Task: estimate the r²SCAN+D3(BJ) result for Cd3SiS2F6 in P-3m1.
Answer: hole effective mass m_h* harmonically averaged over directions 1.167 m_0